Simulation summary

formula & symmetry & case & lab value & theory & unit-cell parameter a [Å] & lattice parameter c [Å] & density ρ [g cm⁻³] & mean distance to the closest neighbouring atom [Å] & minimum first-shell coordination distance d$_{min}$ of Hf [Å] & maximum first-shell Hf–neighbour separation r$_{max}$ [Å] \\
\hline
HfTiO$_4$ & R-3m & at 15 GPa & HfTiO4 (Pbcn) at ambient pressure: density 7.21 g/cm³ & GGA-PBEsol & 3.435 & 16.50 & 8.583 & 2.051 & 2.115 & 2.136 \\